First-principles data

Calculations on SiClOCH3 adsorbate on the Si-terminated (021) surface of ZrSi2 (axis setting c < a < b) with r2SCAN+rVV10//rev-vdW-DF2 (remark: the same calculation in rev-vdW-DF2 missed its lab check) yield a formation energy with respect to gaseous CH4, H2O, SiH4, HCl and H2 of -1.51 eV. Calculations on a Ga atom (with a share of the trapped electrons; neighbours O at 1.89, 1.95 and 1.96 Å; nearest metal Ga at 2.49 Å; 2.61 Å from the defect) at interstitial H (charge -1; as a hydroxyl; nearest metals Zn at 2.3 Å, Ga at 2.6 Å, In at 2.7 Å, In at 2.7 Å and In at 2.8 Å) in amorphous multicomponent oxide with In, Ga and Zn cations in a mole ratio of 1:2:1 with r2SCAN (remark: such values missed their lab check; a learned potential made the glass; metals trap two of the electrons, and in HSE06 such forms are almost never as stable as charge +1; includes a lasting rearrangement of the glass) yield a ⁷¹Ga quadrupole coupling C_Q (eQV_zz/h) of -26.1 MHz and an EFG tensor asymmetry of 0.70.